Simulation summary

orthorhombic copper chromate (CuCrO4) (Cmcm) was studied in PBEsol+DMFT, where its largest long-lived d-shell local moment in the paramagnetic state equals 0.874 μB and its instantaneous d-shell moment (maximum over sites) equals 1.669 μB.
Within HSE06, Ag substituting for Pt (site 3 of 3) in Y2Pt3Pd3 (Pmmm) (1 in 12) is found to have a substitution energy E_sub of 0.67 eV.
monoclinic Fr8Hg2As3P (Pm) was studied in r2SCAN, where its E_f equals -0.49 eV/atom.
hexagonal InGaS3 (P61) was studied in LDA (remark: doubtful: it includes the strain energy of another functional's geometry), where its E_f equals -0.71 eV/atom.
Within SCAN, tetragonal In2NbVO8 (I-4) is found to have a calculated band gap Eg of 2.38 eV.
A neutral As vacancy in cubic Y4AsSe3 (Pm-3m) (32-atom cell, from the pure elements) was studied in r2SCAN, where its formation energy equals 4.20 eV.
Within PBEsol, a (11-20) slab of rhombohedral PrTlTe2 (R-3m) (4.5 Å film) (remark: doubtful: the gap is so narrow that the bands may be crossed or inverted) is found to have a calculated band gap Eg of 0.03 eV.
The (110) surface of Rh2AgSi (P4/mmm) (8.1 Å film) was studied in optB86b-vdW, where its near-Fermi-level density of states (DOS, window half-width ≈ 0.2 eV) equals 0.754 states/eV per atom.
Within rVV10, a neutral Se vacancy (site 7 of 9) in triclinic Ta2Se9 (P-1) (44-atom cell) is found to have a calculated HOMO-LUMO energy gap ΔEHL of 0.185 eV.
Within HSE06, a (110) slab of tetragonal Pt3Ag5 (P4/mmm) (4.0 Å film) (remark: doubtful) is found to have a near-Fermi-level density of states (DOS, window half-width ≈ 0.2 eV) of 0.623 states/eV per atom.
Ga4AlN2P3 (R3m) was studied in HSE03, where its near-Fermi-level density of states (DOS, window half-width ≈ 0.4 eV) equals 0.038 states/eV per atom.
A Zr-on-Nb substitution in trigonal niobium disilicide (NbSi2) (P3112) (1 in 9) was studied in PBEsol, where its near-Fermi-level density of states (DOS, window half-width ≈ 0.4 eV) equals 0.311 states/eV per atom.
Within PBEsol, a (001) slab of orthorhombic TaIr (Pmma) (9.6 Å film) is found to have a near-Fermi-level density of states (DOS, window half-width ≈ 0.4 eV) of 0.846 states/eV per atom.
Within PBEsol, monoclinic K3RbAuBr2Cl (Pm) is found to have an electron effective mass m* of 0.69 m_e.
Sb substituting for Te in Na3TeH (P63/mmc) (1 in 6) was studied in mBJ, where its total spin moment per cell equals 1 μB and its maximum local spin moment equals 0.296 μB.
monoclinic Ca2RuAg3O6 (C2/m) was studied in r2SCAN (remark: not the ground state), where its maximum local spin moment equals 1.794 μB.
Within N12, tetragonal Y2RhAl4Ge2 (I4/mmm) is found to have a near-Fermi-level density of states (DOS, window half-width ≈ 0.2 eV) of 0.295 states/eV per atom.
Within vdW-DF-C09, a (010) slab of monoclinic Ba6NO3F2 (C2/m) (5.9 Å film) (remark: doubtful) is found to have a workfunction of 0.04 eV.
A (001) slab of monoclinic BaPdIn (C2/m) (11.4 Å film) was studied in HSE06 (remark: doubtful: it includes the strain energy of another functional's geometry), where its surface energy σ equals 0.41 J/m².
Within HSE06, a Pb-on-Cr substitution in monoclinic Ca2CrTaO6 (C2/m) (1 in 4) (remark: not the ground state; doubtful: it includes the strain energy of another functional's geometry) is found to have a substitution energy E_sub of 6.44 eV.
A Pb-on-In substitution in trigonal InAl5As3Sb3 (P3m1) (1 in 4) was studied in r2SCAN0, where its calculated largest spacing between adjacent energy levels near the Fermi level equals 0.243 eV and its calculated HOMO-LUMO energy gap ΔEHL equals 0.000 eV.
Within r2SCAN, a Ba-on-La substitution (site 1 of 3) in rhombohedral La5Y3S8 (R-3m) (1 in 10) is found to have an a-axis lattice constant of 8.137 Å, a c-axis lattice parameter of 20.21 Å, a doped-site bond distance d_avg, averaged over the 6 nearest neighbours of 2.975 Å and a lattice volume change on a per-atom basis of 1.424 %.
A Ga-on-Pt substitution in A15 V3Pt (Pm-3n) (1 in 8) was studied in rev-vdW-DF2, where its near-Fermi-level density of states (DOS, window half-width ≈ 0.4 eV) equals 1.146 states/eV per atom.
Within HSE06, an ultrathin sheet of TiPtSe4 is found to have a calculated largest spacing between adjacent energy levels near the Fermi level of 1.187 eV and a calculated HOMO-LUMO energy gap ΔEHL of 1.187 eV.